DFT results

[r2SCAN-D4//ωB97X-D3(BJ)] gas-phase ion-pair formation e⁻ + W(C2Me2)(CO)5 → W(CO)5⁻ + MeC≡CMe⁺ + e⁻, C2Me2: 2-butyne (remark: not checked against measurements): thermochemical threshold Eth(0 K) = 7.95 eV
[PBEsol (partly with r2SCAN force constants) + T-matrix and Boltzmann transport] diamond-cubic Ge, iridium substitutional (Ir_Ge), q = -1, n_def = 1 × 10²⁰ cm⁻³, no scattering by free carriers (remark: the same calculation in r2SCAN missed its lab check on dopants that give free carriers; rough, as its electronic state depends on the k-points; the host's gap nearly or wholly closes in this functional; the force constants are rough; sensitive to a small gap between the defect's levels): mean phonon scattering rate at 0.5 THz due solely to defect-induced IFC changes = 6.0 ns⁻¹, mean phonon scattering rate at 1 THz due solely to defect-induced IFC changes = 76 ns⁻¹, mean phonon scattering rate at 1.5 THz due solely to defect-induced IFC changes = 24 ns⁻¹, mean phonon scattering rate at 2 THz due solely to defect-induced IFC changes = 59 ns⁻¹, mean phonon scattering rate at 3 THz due solely to defect-induced IFC changes = 58 ns⁻¹, mean phonon scattering rate at 4 THz due solely to defect-induced IFC changes = 8.2 ns⁻¹
[LAK on r2SCAN geometries] amorphous In-Ga-Zn oxide (In:Ga:Zn = 4:1:1), In atom (neighbours O at 2.03, 2.08, 2.09 and 2.10 Å; nearest metal In at 3.13 Å; 2.41 Å from the defect) at an O vacancy (charge +2; the missing O was bonded to 4 In; nearest metals In at 2.2 Å, In at 2.4 Å, In at 2.5 Å, In at 2.7 Å and In at 3.6 Å) (remark: such values missed their lab check, which had only other elements; a learned potential made the glass): quadrupole coupling constant C_Q of ¹¹⁵In = -197 MHz, asymmetry parameter η of the electric field gradient tensor = 0.66
[B3LYP-D4/C-PCM] intermediate in the aqueous oxidation of the Si-Si bond of SiH(OH)2-SiH3 (a cluster model of silicon) by H2O2 with HF, 3 further explicit waters, etchant at 1 mol/L, its parts already together, multistep oxidation; at this point: adduct: length of the Si–Si bond to the leaving group = 2.370 Å
[HISS] •N≡Ga2Al dangling bond with an added H, near the interface of Si3N4 on polar-face Al0.25Ga0.75N, 1.1 Å inside Al0.25Ga0.75N from interface 2, Si3N4/Al0.25Ga0.75N on the (000-1) N face (remark: one site in one model; a lower structure may be missing; not checked against measurements): binding energy of H relative to a free H atom (positive if bound), charge state 0 before and after binding = 4.91 eV, binding energy relative to an isolated H atom (positive if bound) with the Fermi level at the valence band maximum of Al0.25Ga0.75N = 4.91 eV, BE w.r.t. free H atom (positive = bound, midgap EF in Al0.25Ga0.75N) = 4.59 eV, energy gain on capture of a neutral H atom from vacuum (Fermi level at the Al0.25Ga0.75N conduction-band minimum, positive if exothermic) = 2.29 eV
[DD-PBE0 on HSE06 geometries] α-quartz SiO2 [P3221], C on O's site next to interstitial Na, charge 0, spin 1/2, about C1 symmetry, nucleus: C with 3 Si at 1.82 to 1.85 Å, part of the defect and with the most spin: isotropic HFCC for ¹³C = 70.3 MHz, ¹³C anisotropic hyperfine parameter b (A∥ = a + 2b) = 69.1 MHz, N↑ − N↓ in the atom's Voronoi cell = 0.837 electrons
[LAK with a full core hole on r2SCAN geometries] a-InGaO (In:Ga = 1:5), O atom (neighbours Ga at 1.85 Å (which has 4 O), Ga at 1.90 Å (5 O), In at 2.10 Å (6 O); 2.37 Å from the defect) at an O vacancy (charge +2; the missing O was bonded to 1 In and 2 Ga; nearest metals In at 2.3 Å, Ga at 2.5 Å, Ga at 2.9 Å, Ga at 3.1 Å and Ga at 3.3 Å), 1 eV broadening, energies calibrated against the measured ZnO peak (remark: such values missed their lab check; a learned potential made the glass; includes a lasting rearrangement of the glass): onset energy of the oxygen K-edge NEXAFS spectrum at the 0.25 Mb level = 532.01 eV, absorption-weighted mean photon energy ⟨E⟩ at the O K edge from 528 to 548 eV = 538.95 eV, O K-edge XAS peak position (1st of 5 peaks) = 533.6 eV, photon energy of O K-edge absorption peak 2 of 5 = 534.9 eV, energy of the 3rd of 5 absorption maxima at the oxygen K edge = 537.5 eV, O K-edge XAS peak position (4th of 5 peaks) = 539.6 eV
[RPBE on rescaled rev-vdW-DF2 geometries] subsurface interstitial O under the Pt(111) surface, the most weakly bound atom of an adsorbed layer of 4.2 O atoms/nm² (2 per cell), with the others left on the surface, most stable site 2.15 to 4.3 Å deep (remark: the same calculation in rev-vdW-DF2 missed its lab check on pure metals): relative energy vs. surface O = 2.33 eV
[ωB97M-V/SMD//B3LYP-D4] Si-Si scission by OH⁻(aq) (Si model cluster: SiF3-SiH2SiH3), 3 additional explicit water molecules, 1 M etchant, associative mechanism (remark: this method missed its lab check): effective activation Gibbs energy at 25 °C (maximum rise above the lowest preceding minimum, reactants included) = 61.6 kJ/mol, log10(k_Eyring/s⁻¹) per bond at 25 °C with 1 mol/L etchant = 2.0
[r2SCAN] an SnS-type monolayer of Pb2SeTe (Pb and Se above, Pb and Te below), relaxed from a polar start (remark: not checked against measurements): energy of the valence band top measured from the vacuum level above = -4.502 eV, CBM vs. vacuum (top surface) = -3.099 eV
[HSE06] monoclinic ZrO2 [P2_1/c, No. 14], vanadium incorporated on the zirconium sublattice, charge 0, spin 1/2, about C1 symmetry, nucleus: O with 3 Zr at 2.07 to 2.17 Å, 2.69 Å from the atom with the most spin: isotropic hyperfine parameter a for ¹⁷O = -5.00 MHz, electron–nuclear dipolar coupling constant T for ¹⁷O (A∥ = A_iso + 2T) = -1.33 MHz, e²qQ/h for ¹⁷O = 1.69 MHz, ηQ = 0.36, N↑ − N↓ in the atom's Voronoi cell = 0.006 electrons, net s-electron spin within the atom's projector augmented-wave sphere = 0.001 electrons
[HSE06] cubic diamond (C), magnesium–aluminum defect pair (Mg_C–Al_C), charge +1, spin 1, about C3v symmetry, nucleus: C with 4 C at 1.53 to 1.54 Å, 2.39 Å from the atom with the most spin, mean of 6 alike: isotropic HFCC for ¹³C = 11.2 MHz, ¹³C anisotropic hyperfine parameter b (A∥ = a + 2b) = 2.35 MHz, N↑ − N↓ in the atom's Voronoi cell = 0.033 electrons, net s-electron spin within the atom's projector augmented-wave sphere = 0.004 electrons, atomic p spin population ρp (PAW sphere) = 0.022 electrons
[r2SCAN+rVV10] I/Si(111), coverage 3.9 I nm⁻², adsorbed on the clean 2×2 adatom/rest-atom reconstruction, removal of one surface atom as SiI(g), in-plane supercell area: 1.53 nm2 (remark: not checked against measurements; a rebuilt layer, which a real surface needn't reach; an upper bound): removal energy at the easiest site found, with any ligands taken from the surface = 4.71 eV
[DD-PBE0 on HSE06 geometries] HfZrO4 [Pc, No. 7], magnesium–carbon defect pair (Mg_Hf–C_O), polar orthorhombic phase, Hf and Zr in alternate (001) planes, charge -1, spin 1/2, on the O site with 2 Hf and 1 Zr at a mean 2.11 Å, about C1 symmetry, nucleus: Zr with 7 O at 2.02 to 2.28 Å and 1 C at 2.54 Å, 2.54 Å from the atom with the most spin: quadrupolar coupling constant of ⁹¹Zr = 22.9 MHz, N↑ − N↓ in the atom's Voronoi cell = 0.020 electrons
[RPBE on r2SCAN geometries] MoP [P-6m2, No. 187], V in solid solution, chemical potentials bounded by the elemental phases or spontaneous vacancy formation, competing compounds not considered (remark: the same calculation in r2SCAN missed its lab check): Mo-rich equilibrium activation enthalpy of diffusion via V_Mo, with its most stable site as the zero of energy = 5.88 eV, P-rich equilibrium activation enthalpy of diffusion via V_Mo, with its most stable site as the zero of energy = 4.63 eV
[r2SCAN] Si2CN4 [Aea2, No. 41], lithium incorporated on the carbon sublattice (Li_C): no. of unpaired electrons for defect charge +3 = 0.0, no. of unpaired electrons for defect charge +2 = 1, no. of unpaired electrons for defect charge +1 = 0.0, no. of unpaired electrons for defect charge 0 = 1, no. of unpaired electrons for defect charge -1 = 0.0, no. of unpaired electrons for defect charge -3 = 0.0
[PBEsol] InAs [F-43m], under a constant hydrostatic tension of 2 GPa: lattice parameter a = 6.167 Å; vs experiment: InAs (cubic, F-43m) at ambient pressure: a = 6.058 Å
[RPBE + harmonic transition-state theory on rescaled r2SCAN geometries and vibrations] one carbon atom introduced into the amorphous Ta4N structure, averaged over cells, tunneling neglected (remark: not checked against measurements; a cell of the glass isn't fully settled; the settled glass's own saddles weren't calculated, which makes the barrier unsure; a most stable site has a host atom moved to another place, and a lower one may have been missed; the glass itself settled at a site, which makes this unsure; for H in metallic glasses such barriers are mostly above the measured ones; a learned potential made the glass; may be off by several orders of magnitude): diffusion coefficient at 25 °C as log₁₀(D/(m²/s)) = -45.4, diffusion coefficient at 100 °C as log₁₀(D/(m²/s)) = -37.6, diffusion coefficient at 400 °C as log₁₀(D/(m²/s)) = -23.7
[r2SCAN] zinc-blende InP, vacancy–nitrogen defect pair (Vac_P–N_P), charge -1, C1 symmetry, local vibrational mode: the 2nd highest of 3: KE(defect N)/KE(mode) = 0.94, angular deviation from ⟨110⟩ of the motion of the nitrogen atom in the defect = 11 deg
[r2SCAN+rVV10] clean m-HfO2(-111), reaction AlMe2(OiPr) → AlMe(OiPr)* + Me* (dissociative adsorption), computational cell spanning 1.31 nm^2 (remark: charges from the smooth valence density): Bader charge on the reacting Hf atom in the transition state = 2.62 e, Bader charge on the reacting O atom in the transition state = -1.42 e, Bader charge on the reacting Al atom in the transition state = 2.41 e, Bader charge on the reacting C atom in the transition state = -0.55 e
[RPBE on rescaled r2SCAN geometries] Mo2C [Pbcn], interstitial O, most stable site, O taken from H2O with release of H2 (remark: not checked against measurements; the lowest interstitial has a host atom off its site, which may take a high barrier to reach; in the undisturbed crystal it would dissolve less, bind to vacancies more strongly and perhaps move faster): solution energy E_sol excluding zero-point energy = 2.50 eV, ZPE-corrected solution energy (ZPE from r2SCAN) = 2.33 eV
[harmonic transition-state theory on RPBE//rev-vdW-DF2] the reaction Rh(C2H4)2(acac)* → Rh(CH3C(O)CHC(CH2)O)(C2H4)2* + H* on Rh(211) precovered with 5.6 CH3 per nm², 1.78 nm² cell, acac: acetylacetonate (remark: may be too fast, as any rise to the separated fragments isn't counted): log10 of the reactive sticking probability at 300 °C, assuming no blocking by the layer = -41.0
[LAK on r2SCAN geometries] amorphous Ga-Zn oxide (Ga:Zn = 1:2), O atom (bonded to 1 Ga and 3 Zn at 1.88 to 2.04 Å), defect-free, quenched sample 4 (remark: such values missed their lab check; a learned potential made the glass): nuclear quadrupole coupling constant C_Q of ¹⁷O = -3.34 MHz
[LAK on r2SCAN geometries] amorphous 1:2:1 indium-gallium-zinc oxide, O atom (bonded to 2 Ga and 1 Zn at 1.83 to 1.95 Å), sample 5, generated by quenching, no defect introduced (remark: such values missed their lab check; a learned potential made the glass): nuclear quadrupole coupling constant C_Q of ¹⁷O = 4.42 MHz
[HSE06-D3(BJ)//r2SCAN+rVV10] hydroxyl-covered α-Al2O3(0001) surface bearing 15.3 bridging OH groups nm⁻², reaction O-H* + O-TiCl3* → (O)2TiCl2* + HCl (later ligand exchange; following O-H* + TiCl4 → O-TiCl3* + HCl; the grafted Ti is bonded to one O and two OH of the surface), 1.37 nm² simulation cell (remark: not checked against measurements): ΔE_rxn (separated products, best site found) = 1.10 eV
[transition-state theory with Eckart tunneling on ωB97M-V//ωB97X-D3(BJ)] gas-phase reaction BBr(OH)2 + H2O → B(OH)3 + HBr (remark: this method missed its lab check on rates): log10 k at 100 °C (high-pressure limit, k in cm³ molecule⁻¹ s⁻¹) = -17.9, log10 k at 200 °C (high-pressure limit, k in cm³ molecule⁻¹ s⁻¹) = -16.9, log10 k at 300 °C (high-pressure limit, k in cm³ molecule⁻¹ s⁻¹) = -16.2, log10 k at 400 °C (high-pressure limit, k in cm³ molecule⁻¹ s⁻¹) = -15.7
[r2SCAN] a-InGaO (In:Ga = 1:2), H atom (neighbours Ga at 1.63 Å (which has 3 O), In at 2.22 Å (4 O), In at 2.31 Å (5 O); nearest O at 2.68 and 2.71 Å) at an O vacancy holding one H (charge +1; as H on metal; the missing O was bonded to 2 In and 2 Ga; nearest metals Ga at 1.9 Å, In at 2.1 Å, In at 2.3 Å, Ga at 2.5 Å and Ga at 3.7 Å) (remark: such values missed their lab check, which had only other elements; a learned potential made the glass; the structure isn't a minimum in HSE06): ²H quadrupolar coupling constant (C_Q) = 0.063 MHz, asymmetry parameter η of the electric field gradient tensor = 0.33
[rev-vdW-DF2//r2SCAN+rVV10] W(110) slab, initially bare, with I surface coverage of 10.6 atoms per square nanometre, reaction I(g) → I(surface), in-plane supercell area: 0.85 nm2 (remark: r2SCAN+rVV10 missed its lab check; a rebuilt layer, which a real surface needn't reach): coverage-averaged reaction energy, 0 → this coverage = -2.46 eV
[transition-state theory on RPBE//r2SCAN+rVV10] clean GaP(110) surface, etch step PF3(g) → F (on 1 Ga) + PF2 (on 1 P) (PF3 breaking its P-F bond), in-plane supercell area: 1.25 nm2 (remark: not checked against measurements): log10 r (r in s⁻¹ per free site) from the gas phase at 1 Torr, 25 °C = -13.8, log10 r (r in s⁻¹ per free site) from the gas phase at 1 Torr, 250 °C = -7.5, log10 r (r in s⁻¹ per free site) from the gas phase at 1 Torr, 600 °C = -3.9
[DD-PBE0 on HSE06 geometries] rutile SnO2 [P42/mnm], Ir on Sn's site, charge +2, spin 1/2, about D2h symmetry, nucleus: O with 1 Ir at 1.87 Å and 2 Sn at 2.24 Å, 1.87 Å from the atom with the most spin, mean of 2 alike: isotropic hyperfine parameter a for ¹⁷O = 8.22 MHz, electron–nuclear dipolar coupling constant T for ¹⁷O (A∥ = A_iso + 2T) = 18.1 MHz, e²qQ/h for ¹⁷O = -3.31 MHz, N↑ − N↓ in the atom's Voronoi cell = -0.031 electrons
[DD-PBE0 on HSE06 geometries] rutile TiO2 [P4_2/mnm, No. 136], fluorine–fluorine defect pair (F_O–F_O), charge 0, spin 1, about C2 symmetry, nucleus: Ti with 6 O at 1.87 to 2.03 Å, 2.87 Å from the atom with the most spin, mean of 2 alike (remark: hardly checked against measurements for such a metal; the orbital term is left out, and may be large): dipolar hyperfine constant T for ⁴⁷Ti (A∥ = a_iso + 2T) = -0.75 MHz
[HSE06] 4H-SiC, defect pair of vanadium incorporated on the silicon sublattice and magnesium incorporated on the silicon sublattice, most stable configuration of each charge state (remark: not checked against measurements): relaxation volume at charge -2, Fermi level at the top of the valence band = 11.9 Å^3, charge-state -2 relaxation volume, Fermi level pinned to the conduction band edge = 11.1 Å^3, ∂E^f/∂ε_biax, (001) plane, tensile ε > 0, q = -2, EF = VBM = -256 meV/%, dE_f/dε for uniaxial stress ∥ [100] (ε > 0 in tension, q = -2, EF = E_VBM, min. over orientations) = -122 meV/%, maximum strain derivative of the defect formation energy over orientations, uniaxial tension along [100], charge state -2, Fermi level at the VBM = -62 meV/%